{"compound": "In-Ga-O in the amorphous phase (In:Ga at. ratio 3:1)", "system": "metal atom (of those within 4 Å) whose 1s level changes most at interstitial H (charge +1)", "method": "LAK on r2SCAN geometries", "remark": "such values missed their lab check, which had only other elements; a learned potential made the glass; some sites include a lasting rearrangement of the glass", "unsigned ¹¹⁵In QCC (C_Q), avg. of 12 In sites [MHz]": 173, "smallest absolute ¹¹⁵In quadrupole coupling constant C_Q among 12 sites where the atom is In [MHz]": 54, "unsigned quadrupolar coupling C_Q of the ¹¹⁵In nucleus, greatest value among 12 sites where the species is In [MHz]": 326, "1σ dispersion in the magnitude of C_Q (e²qQ/h) for ¹¹⁵In over 12 indium sites [MHz]": 79, "mean absolute ¹¹⁵In NQCC (C_Q) for the 4 sites with 5 O in the first coordination shell [MHz]": 109, "mean absolute ¹¹⁵In NQCC (C_Q) for the 7 sites with 6 O in the first coordination shell [MHz]": 218}